Computed values

| crystal | space group | system | method | density ρ [g/cc] | energy of cohesion [eV/atom] |
|---|---|---|---|---|---|
| BaGaSbO | Pmn21, No. 31 | treated as non-magnetic | r2SCAN | 5.49 | 4.22 |